Calculated properties

crystal, case, functional, remark, result
"carbon-doped cubic BN (space group F-43m), 3.12% N-site substitution, 2.7×10²¹ cm⁻³", "neutral dopants in a periodic supercell, lattice constants fixed at the undoped r2SCAN values, -43m site symmetry, without SOC", TASK on r2SCAN geometries, "not checked against measurements; another form is close in energy, and other methods may prefer it", EV − EF (undoped host with the same number of holes in jellium) 0.327 eV
adsorbate-free Mo(110), "Hf atom (bonded to 4 N) of intact adsorbed Hf(NEt2)4, adsorbed at a surface density of 0.65 × 10¹⁴ per cm²", RPBE ΔSCF on r2SCAN+rVV10 geometries, not checked against measurements; less sure for a transition metal in a compound, "core-level Hf 4f7/2 binding-energy shift (relative to Hf bonded to 4 N in gaseous Hf(NEt2)4, after adding the adsorbate-free surface's work function) 0.00 eV"
SiH2CH3 adsorbate on Ni/Si-terminated NiSi(111) with a preadsorbed dmap density of 1.9 nm⁻², "1.54 nm² cell, dmap: 1-dimethylamino-2-propoxide", optB88-vdW//rev-vdW-DF2, the same calculation in rev-vdW-DF2 missed its lab check on clean surfaces; the layer has a lower arrangement that the search missed; the clean surface's cell may differ in width, adsorption energy difference from the bare surface (positive if weaker) -0.03 eV
a-Ta2O5 functionalized with OH at 4.7 groups/nm², "C atom (bonded to 3 H and N; one of 2 alike) of intact adsorbed SiMe3(NMe2), adsorbed at a surface density of 0.79 × 10¹⁴ per cm²", r2SCAN+rVV10, "one small patch, and a learned potential made the glass; the surface is metastable, as it has a lower form; at best metastable, as a reacted form is lower", distance from C to its nearest bonded H neighbour 1.09 Å; length of the longest carbon–hydrogen bond 1.10 Å; carbon–nitrogen bond length 1.49 Å; z − z(top heavy atom of the adsorbate-free surface) -1.8 Å
the reaction N2O* → NO* + N* on Rh(111) precovered with 1.9 (Cp) per nm², 1.57 nm² cell, rev-vdW-DF2, -, length of the breaking N-N bond at the TS 1.74 Å; magnitude of the TS imaginary frequency with the slab atoms held fixed 61 cm^-1; net adsorbate charge at the transition state from Bader analysis -0.76 e; zero-point energy correction to the forward activation energy -0.03 eV
outward O diffusion at Si-terminated C54 TiSi2(111), "axes a < b < c, the most weakly bound atom of an adsorbed layer of 4.4 O atoms/nm² (3 per cell), with the others left on the surface, from its most stable site 2.15 to 4.3 Å deep to that up to 2.15 Å deep", RPBE on rescaled rev-vdW-DF2 geometries, "not checked against measurements; the clean surface is partly reconstructed; not the effective barrier, as the route passes a lower minimum that would trap the atom", "energy of the saddle point relative to the starting site, without zero-point energy 0.45 eV"
gaseous HfH(NMe2)2, name: bis(dimethylamido)hydridohafnium, binary-encounter-Bethe (BEB) theory on G0W0 levels//ωB97X-D3(BJ), not checked against measurements, 8 eV total electron ionisation (EI) cross-section 0.575 Å²; 10 eV total electron ionisation (EI) cross-section 1.54 Å²; 12 eV total electron ionisation (EI) cross-section 3.04 Å²; 15 eV total electron ionisation (EI) cross-section 5.62 Å²; 20 eV total electron ionisation (EI) cross-section 10.7 Å²; 30 eV total electron ionisation (EI) cross-section 17.6 Å²
melt-quenched amorphous InGaZnO4 (quench rate 270 K/ps), "O atom (bonded to 2 In and 1 Zn; 2.84 Å from the defect) at an O vacancy with one H 2.1 Å away (charge -1; as H on metal; the missing O was bonded to 1 Ga and 3 Zn; the metals nearest to the vacant site are Ga at 1.7 Å, Zn at 1.8 Å, Zn at 2.0 Å, Zn at 2.6 Å and Zn at 2.7 Å)", r²SCAN, "not checked against measurements; a learned potential made the glass; it may ionize in a larger cell; metals trap two of the electrons, and in HSE06 such forms are almost never as stable as charge +1; includes a lasting rearrangement of the glass; without the cell's charged background, about 0.2 eV higher per unit of positive charge; with the core hole its sign may differ", initial-state contribution to the O 1s binding energy shift from the average over O atoms in the defect-free film -0.14 eV; change in the atom's initial-state O 1s binding energy on introducing the defect -0.28 eV
amorphous In-Ga oxide (In:Ga = 2:1), "O atom (bonded to 2 In and 2 Ga; 3.82 Å from the defect) at interstitial H (charge +1; as a hydroxyl; nearest metals In at 2.5 Å, In at 2.7 Å, Ga at 2.7 Å, In at 2.7 Å and In at 2.9 Å)", HSE06 on r2SCAN geometries, such values missed their lab check; a learned potential made the glass, ¹⁷O quadrupolar coupling constant C_Q -2.07 MHz
one Xe atom on free-standing monolayer h-BN with a triangular 16-atom hole (ten B and six N) whose 12 rim atoms are replaced by O, "weakly bound in the physisorption well above the upper face, relaxed defect asymmetric between its faces", r2SCAN+rVV10, -, signed height above the sheet's mid-plane 0.85 Å; distance to the centre of the defect measured parallel to the sheet 0.00 Å; net atomic charge of Xe from Bader analysis 0.01 e; smallest separation between the guest xenon and any oxygen atom of the host sheet 3.98 Å; displacement of the most displaced sheet atom 0.04 Å; total magnetization 0.00 μB
H-terminated Ge(111) (one H per surface Ge atom), "etch step (*Ge)3Ge(OCH3) + H2O(g) → (*Ge)2Ge(OCH3)(OH) + *GeH (H2O breaking the Ge-Ge back bond), 1.25 nm² surface cell", rev-vdW-DF2//r2SCAN+rVV10, not checked against measurements, adsorption energy E_ads before reaction (negative = exothermic) -0.32 eV; reaction energy from separated reactants to product 0.80 eV
amorphous Ga-Zn oxide (Ga:Zn = 1:2), "Ga atom (bonded to 4 O at 1.84 to 1.91 Å), defect-free, quenched sample 5", LAK on r2SCAN geometries, "such values missed their lab check; a learned potential made the glass; the sign means little, as η is near 1", ⁷¹Ga C_Q 15.2 MHz
α-cristobalite SiO2(101) slab bearing 4.9 single silanols (≡Si-OH) per square nanometer of surface, "band of the bend of OH bonded to Si (mixed with the Si-O stretch of OH bonded to Si; motion of the slab's own bonds; the higher in wavenumber of 2 such; one mode per cell) at the reacting site before the step O-HfCl3* + glycol → O-HfCl2(OCH2CH2OH)* + HCl (earlier: HfCl4 binds at O-H and loses Cl as HCl), cell area 1.6 nm²", GGA-PBEsol, not checked against measurements, IR intensity per cell with the field normal to the surface 2.0 km/mol
PtF6/SiH4 thermal ALD process for Pt on Pt(111), "doses: 10 Pa for 2 s then 100 Pa for 10 s, with 5 s purges", a mean-field microkinetic model on r2SCAN+rVV10//rev-vdW-DF2 (worse than guessing on published processes), "this model missed its lab check; some by-products' volatility is assumed; saturation is unsure, as dense layers rebuild the surface; self-limited growth", "net GPC (Pt, 300 °C) 5.4 atoms/nm²; net GPC (Pt, 400 °C) 7.1 atoms/nm²"
tetragonal GeO2, "Cr on the Ge site, charge +1, spin 1/2, about D2h symmetry, nucleus: Cr with 6 O at 1.84 to 1.88 Å, part of the defect and with the most spin", r2SCAN on HSE06 geometries, -, ∫(ρ↑ − ρ↓) dV over the atom's Voronoi cell 1.251 electrons
decomposition of Si2H6* to SiH3SiH2* + H* over silicon-terminated tetragonal WSi2(112) with preadsorbed chlorine (8.0 atoms/nm²), surface cell area 1.24 nm², harmonic transition-state theory on RPBE//rev-vdW-DF2, "the surface itself rearranges; the layer rearranges into a lower form than its reference; the layer rearranges into a higher form than its reference, and a lower one may exist; the layer has a lower arrangement that the search missed; the saddle has no imaginary mode on a rigid slab; may include a further rebuilding of the surface", "log10 of the reverse rate constant in s⁻¹ at 300 °C, per site at unit coverages 11.2"